We ran PBE on L21 ScNi2Al and found that its ΔHf is -0.6 eV atom⁻¹.
When U4NiGa12 (Im-3m) is calculated with r2SCAN, the ΔHf is -0.4 eV atom⁻¹.
We ran r²SCAN+rVV10 on Tl3Ag2BiTe4 (C2/m, monoclinic) and found that its ΔHf is -0.3 eV atom⁻¹.
When Pr6O8Se (P-31m) is calculated with r2SCAN, the ΔHf is -3.4 eV atom⁻¹.